Simulation summary

We ran HSE06 on WFePt6 (P4/mmm) and found that its E_f is -0.36 eV/atom. We ran r2SCAN on paramontroseite vanadium dioxide (ε_[001] = -2%, uniaxial) and found that its magnetic moment is 0.33 Bohr magnetons per atom. We ran AM05 on RbCr5S8 (C2/m) (+0.5% biaxial strain in the (001) plane) and found that its maximum site-projected spin moment is 3.075 μ_B. We ran r2SCAN on Mn2Pd4InSn (R-3m) (no spin) and found that its average DOS within approximately ±0.4 eV of the Fermi level is 1.597 states/eV per atom. When H-type La2Si2O7 (P-1) (+1.5% uniaxial strain along [010], other dimensions held) is calculated with r2SCAN, the lowest zone-centre optic mode frequency (negative when imaginary) is 47.87 1/cm, the average high-frequency dielectric constant is 3.434 and the orientationally averaged refractive index in the long-wavelength limit is 1.853. Experiment gives unstrained La2Si2O7 (phase not stated) a refractive index of 1.762 (at 589 nm, greatest principal value). We ran PET-OMAD-S (machine-learned potential) on ordered Hg0.6Mg0.4Te (R-3m) and found that its E_f is -0.32 eV/atom. We ran HSE06 on NaAgO2 (Pmmm) and found that its CBM effective mass is 0.59 m₀. We ran LDA on MgHg3S2Se2 (R3m) ((0001)-plane biaxial strain: +1%) and found that its elastic strain energy is 1.457 meV/atom and its mean biaxial stress (tension positive) is 0.951 GPa. When orthorhombic palladium monosilicide (under 3 GPa pressure) is calculated with revTPSS, the average DOS within approximately ±0.2 eV of the Fermi level is 0.247 states/eV per atom. When V5NiGe4 (Pm) is calculated with BEEF-vdW, the average DOS within approximately ±0.2 eV of the Fermi level is 0.752 states/eV per atom. We ran LDA on chalcopyrite zinc tin antimonide (ε_[100] = -1.5%, uniaxial) and found that its cell volume per atom is 29.9 A^3/atom. When Ba4Au2AsP (P2/m) is calculated with PBEsol, the cell volume per atom is 35.3 A^3/atom. We ran SevenNet-0 (machine-learned potential) on Pb7S3Se3Te (R3m) and found that its lowest zone-centre optic mode frequency (negative when imaginary) is 18.70 1/cm. We ran AM05 on B2 RhAl (Pm-3m) (+1.5% biaxial strain in the (001) plane) and found that its cell volume per atom is 13.3 A^3/atom. When CaLuSeS (P4mm) is calculated with PBEsol, the single-crystal elastic constant C33 is 198.8 GPa, the single-crystal elastic constant C44 is 34.40 GPa, the Hill-averaged Poisson ratio is 0.240, the polycrystalline longitudinal elastic wave velocity vl is 4.779 km s⁻¹, the polycrystalline transverse sound velocity is 2.794 km s⁻¹ and the θD from elastic constants is 332.1 K. We ran PBEsol on RuCuZn2 (R-3m) and found that its E_f is 0.02 eV/atom.